Calculated properties

With r2SCAN+D3(BJ), we obtain for a nanosheet of At4MgSn in C2/m (2L) an ionization potential of 5.3 eV.
With HSE06, we obtain for the (11-20) surface of CsY2TlSe4 in P-6m2 (10.3 Å film) a theoretical band gap of 2.5 eV.
Calculations on FeGa3Nb2 in P63/mmc with PET-OMat-S (machine-learned potential) yield a lowest optical phonon at the zone centre (negative if imaginary) of 94.43 cm⁻¹.
With EV93, we obtain for Sc2GaAlN4 in C2/m a hole mass (harmonic mean over directions) of 0.611 m_e.
With r2SCAN-L, we obtain for Zr_Ca in CaCu2O3 in Pmmn (1-in-8 replacement) (remark: doubtful: it includes the strain energy of another functional's geometry) a substitution energy of -2.1 eV.
Calculations on O4TaTi(010) in P2/c (thickness t = 11.3 Å) with HSE06 yield an electron affinity of 3.6 eV.
With LDA, we obtain for chalcopyrite GaLiTe2 a hole mass (harmonic mean over directions) of 0.323 m_e.
Calculations on Ba3Tb2O5Cl2 in I4/mmm with optB86b-vdW+U yield a largest spin moment on one atom of 5.876 μB.
Calculations on a nanosheet of GeSeTe in P3m1 (3L) with rev-vdW-DF2 yield a density of states within about 0.2 eV of the Fermi level of 0.718 states/eV per atom.
With r2SCAN, we obtain for AuCu2Y4Zn(10-10) in R-3m (thickness t = 7.1 Å) a surface energy of 1.3 J/m2.
With SevenNet-0 (machine-learned potential), we obtain for F5KRb4 in I4/m a shear modulus (Hill average) of 12.89 GPa, a Young's modulus (Hill average) of 33.25 GPa, an elastic constant C11 of 44.51 GPa, an elastic constant C12 of 17.72 GPa, an elastic constant C13 of 17.13 GPa and an elastic constant C33 of 44.59 GPa.
With PBEsol, we obtain for MoPd2Si3 in Pmc21 (remark: without LO-TO splitting) a highest zone-center phonon of 420 cm-1.
With r2SCAN, we obtain for AgAuK2S2(010) in C2/m (thickness t = 6.3 Å) an ionization potential of 4.9 eV.
With r2SCAN, we obtain for HfZr2Fe4Co5 in P1 a density of 8.877 g/cm³, a mean distance to the nearest neighbour of 2.486 Å, a lattice constant a of 4.849 Å, a lattice constant b of 4.904 Å, a lattice constant c of 8.389 Å and a mean distance from Co to its 6 nearest neighbours of 2.437 Å.
With PBEsol, we obtain for CuPd2Ta in P4/mmm a volume of 14 Å³/atom.
With rev-vdW-DF2, we obtain for AlMoTiW(110) in F-43m (thickness t = 4.4 Å) a density of states within about 0.2 eV of the Fermi level of 1.048 states/eV per atom.
With HSE06, we obtain for the (110) surface of RuPtNi2Al2 in P4mm (9.9 Å film) a theoretical band gap of 0.0 eV.
With r2SCAN, we obtain for neutral V_Ga (next to 6 Ga and 6 Mo) in C2Ga2Mo3Ti in P3m1 (vs. pure elements, 32 atoms/cell) a formation energy of 2.0 eV.
With PBEsol, we obtain for As_Pd in MnP-type PdSi (1-in-16 replacement) a density of states within about 0.4 eV of the Fermi level of 0.315 states/eV per atom.
With PBEsol+DMFT, we obtain for C4CrHfTi2 in P-1 a largest lasting moment of a d shell in the paramagnet of 0.839 μB and a largest instantaneous moment of a d shell of 2.053 μB.
With HSE06, we obtain for F6K2U(10-10) in P-62m (thickness t = 22.7 Å) a theoretical band gap of 3.4 eV.
Calculations on Mg_Al in AgAlSSe in I212121 (1-in-8 replacement) with vdW-DF-cx (remark: doubtful) yield a net spin moment of the cell of 0.379 μB and a largest spin moment on one atom of 0.072 μB.
With PBEsol, we obtain for Ag substituting for Pt in MgPt2Ga in P4/mmm (1 in 16) a substitution energy of 1.5 eV.
Calculations on a neutral Sr interstitial in Sr5InGa5 in P-6m2 (33-atom cell) with HSE06 yield a density of states within about 0.4 eV of the Fermi level of 0.397 states/eV per atom.
Calculations on Ba2HfO14Sn4Zr in C2 with WC (remark: doubtful: it includes the strain energy of another functional's geometry) yield a formation energy of -2.3 eV/atom.
With EV93, we obtain for Sn2TaTi3(10-10) in P-3m1 (thickness t = 4.0 Å) a density of states within about 0.2 eV of the Fermi level of 1.682 states/eV per atom.
Calculations on CuMg2Ni in Fm-3m with optPBE-vdW yield a bulk modulus of 78 GPa.
With r2SCAN, we obtain for FeGa2Y8(110) in C2/m (thickness t = 9.5 Å) a work function of 3.1 eV.
With SCAN+rVV10, we obtain for Ag2GeTe3(010) in Cmc21 (thickness t = 11.4 Å) (remark: doubtful: it includes the strain energy of another functional's geometry) a surface energy of 0.3 J/m2.
With LDA, we obtain for VWMoRu in F-43m a density of states within about 0.2 eV of the Fermi level of 0.988 states/eV per atom and a mean Fermi velocity of 3.418 10⁵ m/s.
With PBEsol, we obtain for neutral Ru_Y (8-fold site) in NiRu2Y3 in P4/mmm (24 atoms/cell) a density of states within about 0.4 eV of the Fermi level of 0.710 states/eV per atom, a spin polarisation near the Fermi level of -2.09 %, a net spin moment of the cell of 2.066 μB and a largest spin moment on one atom of 0.817 μB.
Calculations on Mo9Nb2Ta in Immm with PBEsol yield a formation energy of -0.1 eV/atom.